Simulation summary

LiPdGa in P-3m1 by r2SCAN meta-GGA => formation energy -0.62 eV atom⁻¹
rhombohedral BaFe2Nb2O24P6 in #146 by r2SCAN+U => VB effective density of states at room temperature 6.6e+20 cm⁻³, energy separation to the next valence band of the same spin 0.01 eV, depth of the opposite-spin valence-band top below the VBM 0.09 eV